First-principles data

At the HSE level, v(C)–Be(C) in carbon (C) in Fd-3m, #227 (charge -1, spin 1/2, about Cs symmetry, nucleus: Be with 3 C at 1.74 to 1.81 Å, part of the defect, 2.31 Å from the atom with the most spin) shows an isotropic hyperfine coupling constant for ⁹Be of 6.03 MHz, a ⁹Be anisotropic hyperfine parameter b (A∥ = a + 2b) of -0.96 MHz, a ⁹Be quadrupole coupling constant of -0.65 MHz, a η_EFG of 0.87, a ∫(ρ↑ − ρ↓) dV over the atom's Voronoi cell of -0.018 electrons and an atomic s spin population ρs (PAW sphere) of -0.005 electrons.